PBE+D3(BJ) run on Ga3Al3As3Bi2Sb [Cm] finished: calculated VBM–CBM gap = 0.00 eV
PBE0 run on ScInN2 [R-3m] finished: calculated VBM–CBM gap = 3.85 eV
vdW-DF-cx run on ordered In0.75Ga0.25Te0.5Se0.5 [Cm], uniaxial ε_[100] = -1.5%, ε⊥ = 0 (remark: doubtful: the gap is so narrow that the bands may be crossed or inverted) finished: calculated VBM–CBM gap = 0.11 eV
GW (G0W0@PBE) run on cubic lithium bismuthide, +1.2% (001) biaxial strain finished: calculated VBM–CBM gap = 0.85 eV [experiment: unstrained Li3Bi (Fm-3m): band gap 0.7 eV (thermal gap)]
r²SCAN+D4 run on lithium bifluoride (LiHF2) [R-3m] finished: calculated VBM–CBM gap = 9.18 eV
PBE0@PBE run on Zr3SiO8 [P2/m] finished: calculated VBM–CBM gap = 5.37 eV
mBJ run on YInAlN3 [P21], under +1.2% shear between [100] and [010] finished: calculated VBM–CBM gap = 3.18 eV
GW (G0W0@PBE) run on rocksalt rubidium bromide [Fm-3m], at 2 GPa finished: calculated VBM–CBM gap = 6.94 eV [experiment: RbBr (NaCl structure, Fm-3m) at ambient pressure: band gap 7.2 eV]